First-principles data

Task: estimate the LAK + Boltzmann transport with a constant relaxation time result for Mo2As3 (C2/m) (r2SCAN-optimized geometry with lattice parameters b < c < a) (remark: the same calculation in r2SCAN missed its lab check on Hall coefficients for a constant mean free path; a component's sign depends on the scattering that is assumed; so anisotropic that a polycrystal's value can lie far from the mean).
Answer: ordinary weak-field Hall coefficient at 295 K (negative if electron-like) (averaged over directions) 8.21 ×10⁻¹⁰ m³/C

Q: What does HSE06 + Boltzmann transport with a constant mean free path give for PbNbS2 (P63/mmc) (cell and coordinates from the r²SCAN meta-GGA) (remark: the same calculation in r2SCAN missed its lab check; so anisotropic that a polycrystal's value can lie far from the mean)?
A: The ordinary weak-field Hall coefficient at 295 K (negative if electron-like) (field along a) is 11.7 ×10⁻¹⁰ m³/C, the ordinary weak-field Hall coefficient at 295 K (negative if electron-like) (field along c) is 7.40 ×10⁻¹⁰ m³/C and the ordinary weak-field Hall coefficient at 295 K (negative if electron-like) (averaged over directions) is 10.3 ×10⁻¹⁰ m³/C.

Q: What does r2SCAN+SOC + Boltzmann transport with a constant mean free path give for W2B (I4/mcm) (r2SCAN structure) (remark: the same calculation in r2SCAN missed its lab check; the lattice has imaginary phonons at 295 K in one or more functionals)?
A: The ordinary weak-field Hall coefficient at 295 K (negative if electron-like) (field along a) is -2.03 ×10⁻¹⁰ m³/C, the ordinary weak-field Hall coefficient at 295 K (negative if electron-like) (field along c) is -1.53 ×10⁻¹⁰ m³/C and the ordinary weak-field Hall coefficient at 295 K (negative if electron-like) (averaged over directions) is -1.86 ×10⁻¹⁰ m³/C.

Task: estimate the HSE06 + Boltzmann transport with a constant mean free path result for L12 ZrIr3 (cell and coordinates from the r²SCAN meta-GGA) (remark: the same calculation in r2SCAN missed its lab check).
Answer: ordinary weak-field Hall coefficient at 295 K (negative if electron-like) 2.32 ×10⁻¹⁰ m³/C

Q: What does r2SCAN + Boltzmann transport with a constant mean free path give for ScPdGe (P-62m) (r2SCAN structure) (remark: this method missed its lab check; the bands' parts of the mean Hall coefficient nearly cancel, so unequal scattering could change even its sign)?
A: The ordinary weak-field Hall coefficient at 295 K (negative if electron-like) (field along a) is 0.572 ×10⁻¹⁰ m³/C, the ordinary weak-field Hall coefficient at 295 K (negative if electron-like) (field along c) is 0.405 ×10⁻¹⁰ m³/C and the ordinary weak-field Hall coefficient at 295 K (negative if electron-like) (averaged over directions) is 0.516 ×10⁻¹⁰ m³/C.

Task: estimate the PBEsol + Boltzmann transport with a constant mean free path result for A15 V3Sb (cell and coordinates from the r²SCAN meta-GGA) (remark: the same calculation in r2SCAN missed its lab check).
Answer: ordinary weak-field Hall coefficient at 295 K (negative if electron-like) 6.21 ×10⁻¹⁰ m³/C

Task: estimate the r2SCAN + Boltzmann transport with a constant relaxation time result for YAuGe (P63mc) (cell and coordinates from the r²SCAN meta-GGA) (remark: this method missed its lab check on Hall coefficients for a constant mean free path; the mean Hall coefficient's sign depends on the scattering that is assumed; so anisotropic that a polycrystal's value can lie far from the mean).
Answer: ordinary weak-field Hall coefficient at 295 K (negative if electron-like) (field along a) 188 ×10⁻¹⁰ m³/C, ordinary weak-field Hall coefficient at 295 K (negative if electron-like) (field along c) 216 ×10⁻¹⁰ m³/C and ordinary weak-field Hall coefficient at 295 K (negative if electron-like) (averaged over directions) 197 ×10⁻¹⁰ m³/C

Q: What does PBEsol + Boltzmann transport with a constant mean free path give for Li2AgSn (Fm-3m) (cell and coordinates from the r²SCAN meta-GGA) (remark: the same calculation in r2SCAN missed its lab check; the lattice has imaginary phonons at 295 K in one or more functionals)?
A: The ordinary weak-field Hall coefficient at 295 K (negative if electron-like) is 0.540 ×10⁻¹⁰ m³/C.

Q: What does HSE06 + Boltzmann transport with a constant mean free path give for BaNi2Al9 (P6/mmm) (r2SCAN structure) (remark: the same calculation in r2SCAN missed its lab check; a component's sign depends on the scattering that is assumed)?
A: The ordinary weak-field Hall coefficient at 295 K (negative if electron-like) (field along a) is -1.15 ×10⁻¹⁰ m³/C, the ordinary weak-field Hall coefficient at 295 K (negative if electron-like) (field along c) is 2.58 ×10⁻¹⁰ m³/C and the ordinary weak-field Hall coefficient at 295 K (negative if electron-like) (averaged over directions) is 0.092 ×10⁻¹⁰ m³/C.

Q: What does PBEsol + Boltzmann transport with a constant mean free path give for hcp Hf (P63/mmc) (cell and coordinates from the r²SCAN meta-GGA) (remark: the same calculation in r2SCAN missed its lab check)?
A: The ordinary weak-field Hall coefficient at 295 K (negative if electron-like) (field along a) is -2.23 ×10⁻¹⁰ m³/C, the ordinary weak-field Hall coefficient at 295 K (negative if electron-like) (field along c) is 0.503 ×10⁻¹⁰ m³/C and the ordinary weak-field Hall coefficient at 295 K (negative if electron-like) (averaged over directions) is -1.32 ×10⁻¹⁰ m³/C.

Task: estimate the HSE06 + Boltzmann transport with a constant relaxation time result for Hf4Al3 (P6/mmm) (cell and coordinates from the r²SCAN meta-GGA) (remark: the same calculation in r2SCAN missed its lab check on Hall coefficients for a constant mean free path; the mean Hall coefficient's sign depends on the scattering that is assumed; so anisotropic that a polycrystal's value can lie far from the mean).
Answer: ordinary weak-field Hall coefficient at 295 K (negative if electron-like) (field along a) 4.71 ×10⁻¹⁰ m³/C, ordinary weak-field Hall coefficient at 295 K (negative if electron-like) (field along c) -24.4 ×10⁻¹⁰ m³/C and ordinary weak-field Hall coefficient at 295 K (negative if electron-like) (averaged over directions) -5.01 ×10⁻¹⁰ m³/C

Q: What does HSE06 + Boltzmann transport with a constant relaxation time give for NbPdSi (Pnma) (r2SCAN-relaxed structure, b < a < c) (remark: the same calculation in r2SCAN missed its lab check on Hall coefficients for a constant mean free path)?
A: The ordinary weak-field Hall coefficient at 295 K (negative if electron-like) (field along a) is -5.07 ×10⁻¹⁰ m³/C, the ordinary weak-field Hall coefficient at 295 K (negative if electron-like) (field along b) is -7.10 ×10⁻¹⁰ m³/C, the ordinary weak-field Hall coefficient at 295 K (negative if electron-like) (field along c) is -2.59 ×10⁻¹⁰ m³/C and the ordinary weak-field Hall coefficient at 295 K (negative if electron-like) (averaged over directions) is -4.92 ×10⁻¹⁰ m³/C.

Q: What does r2SCAN + Boltzmann transport with a constant relaxation time give for KAu4In2 (I4/mcm) (cell and coordinates from the r²SCAN meta-GGA) (remark: this method missed its lab check on Hall coefficients for a constant mean free path; so anisotropic that a polycrystal's value can lie far from the mean)?
A: The ordinary weak-field Hall coefficient at 295 K (negative if electron-like) (field along a) is -0.833 ×10⁻¹⁰ m³/C, the ordinary weak-field Hall coefficient at 295 K (negative if electron-like) (field along c) is 8.82 ×10⁻¹⁰ m³/C and the ordinary weak-field Hall coefficient at 295 K (negative if electron-like) (averaged over directions) is 2.39 ×10⁻¹⁰ m³/C.

Q: What does PBEsol + Boltzmann transport with a constant mean free path give for Ti2Cu (I4/mmm) (cell and coordinates from the r²SCAN meta-GGA) (remark: the same calculation in r2SCAN missed its lab check)?
A: The ordinary weak-field Hall coefficient at 295 K (negative if electron-like) (field along a) is 2.48 ×10⁻¹⁰ m³/C, the ordinary weak-field Hall coefficient at 295 K (negative if electron-like) (field along c) is -0.400 ×10⁻¹⁰ m³/C and the ordinary weak-field Hall coefficient at 295 K (negative if electron-like) (averaged over directions) is 1.52 ×10⁻¹⁰ m³/C.

Q: What does r2SCAN+SOC + Boltzmann transport with a constant relaxation time give for shandite-type Pd3Tl2S2 (cell and coordinates from the r²SCAN meta-GGA) (remark: the same calculation in r2SCAN missed its lab check on Hall coefficients for a constant mean free path; a component's sign depends on the scattering that is assumed)?
A: The ordinary weak-field Hall coefficient at 295 K (negative if electron-like) (field along a) is -3.53 ×10⁻¹⁰ m³/C, the ordinary weak-field Hall coefficient at 295 K (negative if electron-like) (field along c) is 0.773 ×10⁻¹⁰ m³/C and the ordinary weak-field Hall coefficient at 295 K (negative if electron-like) (averaged over directions) is -2.10 ×10⁻¹⁰ m³/C.

Q: What does LAK + Boltzmann transport with a constant relaxation time give for Rb3Cu8S6 (C2/m) (r2SCAN-optimized geometry with lattice parameters b < c < a) (remark: the same calculation in r2SCAN missed its lab check on Hall coefficients for a constant mean free path; so anisotropic that a polycrystal's value can lie far from the mean)?
A: The ordinary weak-field Hall coefficient at 295 K (negative if electron-like) (averaged over directions) is -7.83 ×10⁻¹⁰ m³/C.

Q: What does RPBE + Boltzmann transport with electron-phonon scattering give for NiZnSb (F-43m) (remark: the same calculation in r2SCAN missed its lab check on Hall coefficients for a constant mean free path)?
A: The ordinary weak-field Hall coefficient at 295 K (negative if electron-like) is 1.30 ×10⁻¹⁰ m³/C and the phonon-limited Hall mobility at 295 K is 13 cm²/(V s).

Task: estimate the PBEsol + Boltzmann transport with a constant relaxation time result for BaAlGeF (P4/nmm) (cell and coordinates from the r²SCAN meta-GGA) (remark: the same calculation in r2SCAN missed its lab check on Hall coefficients for a constant mean free path; the mean Hall coefficient's sign depends on the scattering that is assumed; may not be converged; so anisotropic that a polycrystal's value can lie far from the mean; numerically unsure, as it hardly conducts in one direction).
Answer: ordinary weak-field Hall coefficient at 295 K (negative if electron-like) (field along a) -57.5 ×10⁻¹⁰ m³/C, ordinary weak-field Hall coefficient at 295 K (negative if electron-like) (field along c) 9.20 ×10⁻¹⁰ m³/C and ordinary weak-field Hall coefficient at 295 K (negative if electron-like) (averaged over directions) -35.2 ×10⁻¹⁰ m³/C

Task: estimate the r2SCAN+SOC + Boltzmann transport with a constant mean free path result for ZrCuSn (Pnma) (r2SCAN structure, axes b < a < c) (remark: the same calculation in r2SCAN missed its lab check; so anisotropic that a polycrystal's value can lie far from the mean).
Answer: ordinary weak-field Hall coefficient at 295 K (negative if electron-like) (field along a) 15.2 ×10⁻¹⁰ m³/C, ordinary weak-field Hall coefficient at 295 K (negative if electron-like) (field along b) 4.27 ×10⁻¹⁰ m³/C, ordinary weak-field Hall coefficient at 295 K (negative if electron-like) (field along c) -2.81 ×10⁻¹⁰ m³/C and ordinary weak-field Hall coefficient at 295 K (negative if electron-like) (averaged over directions) 5.55 ×10⁻¹⁰ m³/C

Task: estimate the r2SCAN + Boltzmann transport with a constant mean free path result for TiPdGe (P-62m) (cell and coordinates from the r²SCAN meta-GGA) (remark: this method missed its lab check; the mean Hall coefficient's sign depends on the scattering that is assumed; the bands' parts of the mean Hall coefficient nearly cancel, so unequal scattering could change even its sign).
Answer: ordinary weak-field Hall coefficient at 295 K (negative if electron-like) (field along a) -4.51 ×10⁻¹⁰ m³/C, ordinary weak-field Hall coefficient at 295 K (negative if electron-like) (field along c) 1.42 ×10⁻¹⁰ m³/C and ordinary weak-field Hall coefficient at 295 K (negative if electron-like) (averaged over directions) -2.54 ×10⁻¹⁰ m³/C

Task: estimate the HSE06 + Boltzmann transport with a constant relaxation time result for La2Te5 (Cmcm) (relaxed using the r2SCAN functional, a the shortest axis and b the longest) (remark: the same calculation in r2SCAN missed its lab check on Hall coefficients for a constant mean free path; without dispersion, so weakly bound layers or chains may lie too far apart; the mean Hall coefficient's sign depends on the scattering that is assumed; may not be converged; so anisotropic that a polycrystal's value can lie far from the mean; numerically unsure, as it hardly conducts in one direction).
Answer: ordinary weak-field Hall coefficient at 295 K (negative if electron-like) (field along a) -25.8 ×10⁻¹⁰ m³/C, ordinary weak-field Hall coefficient at 295 K (negative if electron-like) (field along b) 0.927 ×10⁻¹⁰ m³/C, ordinary weak-field Hall coefficient at 295 K (negative if electron-like) (field along c) 3.47 ×10⁻¹⁰ m³/C and ordinary weak-field Hall coefficient at 295 K (negative if electron-like) (averaged over directions) -7.14 ×10⁻¹⁰ m³/C

Task: estimate the HSE06 + Boltzmann transport with a constant mean free path result for CaTl3 (Pm-3m) (cell and coordinates from the r²SCAN meta-GGA) (remark: the same calculation in r2SCAN missed its lab check).
Answer: ordinary weak-field Hall coefficient at 295 K (negative if electron-like) -1.44 ×10⁻¹⁰ m³/C

Task: estimate the r2SCAN+SOC + Boltzmann transport with a constant mean free path result for Lu3Pd2Ga9 (Immm) (structure optimized with r2SCAN, axes chosen so that c > b > a) (remark: the same calculation in r2SCAN missed its lab check; a component's sign depends on the scattering that is assumed).
Answer: ordinary weak-field Hall coefficient at 295 K (negative if electron-like) (field along a) 5.61 ×10⁻¹⁰ m³/C, ordinary weak-field Hall coefficient at 295 K (negative if electron-like) (field along b) -2.23 ×10⁻¹⁰ m³/C, ordinary weak-field Hall coefficient at 295 K (negative if electron-like) (field along c) 0.969 ×10⁻¹⁰ m³/C and ordinary weak-field Hall coefficient at 295 K (negative if electron-like) (averaged over directions) 1.45 ×10⁻¹⁰ m³/C

Task: estimate the r2SCAN + Boltzmann transport with a constant relaxation time result for LaCu2 (P6/mmm) (cell and coordinates from the r²SCAN meta-GGA) (remark: this method missed its lab check on Hall coefficients for a constant mean free path; the mean Hall coefficient's sign depends on the scattering that is assumed).
Answer: ordinary weak-field Hall coefficient at 295 K (negative if electron-like) (field along a) -0.849 ×10⁻¹⁰ m³/C, ordinary weak-field Hall coefficient at 295 K (negative if electron-like) (field along c) -1.09 ×10⁻¹⁰ m³/C and ordinary weak-field Hall coefficient at 295 K (negative if electron-like) (averaged over directions) -0.930 ×10⁻¹⁰ m³/C